Calculated properties

[PBEsol] ordered Hg₀.₇₅Zn₀.₂₅S in I-42m, No. 121: ΔEf = -0.35 eV/atom
[HSE06] Cd₆SeS₃Te₂ in C2, No. 5: ΔEf = -0.69 eV/atom
[LDA] GeI2 in R-3m: ΔEf = -0.69 eV/atom; vs measured: GeI2 (P-3m1): formation enthalpy = -92 kJ/mol (298 K)
[LAK] YPd2As2 in P-3m1: ΔEf = -0.78 eV/atom
[PET-OMat-S (machine-learned potential)] FePt2Zn in P4/mmm: ΔEf = -0.40 eV/atom
[PET-OMat-S+D3(BJ) (machine-learned potential)] NaLa₅S₈ in I-4, No. 82: ΔEf = -2.28 eV/atom
[r2SCAN] NiHfGe in Pnma, No. 62: ΔEf = -0.78 eV/atom
[rSCAN] ordered AlAs₀.₂₅Sb₀.₇₅ in I-42m, No. 121 (remark: doubtful: it includes the strain energy of another functional's geometry): ΔEf = -0.35 eV/atom
[r2SCAN] Ga₃ZnY in I4mm, No. 107: ΔEf = -0.46 eV/atom
[HSE06] AlPd₃ in I4/mcm, No. 140: ΔEf = -0.80 eV/atom
[WC] PtSr₂O₄ in Cmmm, No. 65 (remark: doubtful: it includes the strain energy of another functional's geometry): ΔEf = -1.93 eV/atom
[r2SCAN] Hg₃Cd₃S₄Te₂ in P3m1, No. 156: ΔEf = -0.45 eV/atom
[SevenNet-0 (machine-learned potential)] Pt₈IrCo in P4/m, No. 83: ΔEf = 0.02 eV/atom
[r2SCAN] InYSTe in R3m, No. 160: ΔEf = -1.39 eV/atom
[PET-OMAD-S+D3(BJ) (machine-learned potential)] SnCdAg₂Te₄ in I-42m, No. 121: ΔEf = -0.04 eV/atom
[MACE-MPA-0 (machine-learned potential)] Pt₃S in Cmcm, No. 63 (remark: doubtful: it relaxed to a cell whose proportions differ from the given one's by over 8%): ΔEf = -0.01 eV/atom
[rMS-RPBEl] In₂AgNaS₂Te₂ in C2, No. 5: ΔEf = -0.50 eV/atom
[PBEsol] ZnCsSbBr₆ in P312, No. 149: ΔEf = -1.09 eV/atom
[LAK] Al₂Rh₆B in Fm-3m, No. 225 (remark: doubtful: it includes the strain energy of another functional's geometry): ΔEf = -0.51 eV/atom
[BLYP] Ag₄NiCa in P-6m2, No. 187: ΔEf = -0.16 eV/atom
[MACE-MPA-0 (machine-learned potential)] AgAuZr₆ in Pm-3, No. 200: ΔEf = -0.19 eV/atom
[rVV10] HfWPtS6 in P3m1: ΔEf = -0.88 eV/atom
[HSE06] InV₄GeN₂ in P-6m2, No. 187 (remark: doubtful: it includes the strain energy of another functional's geometry): ΔEf = -0.71 eV/atom
[HSE06] Al₂CuTi₃ in P4/mmm, No. 123: ΔEf = -0.29 eV/atom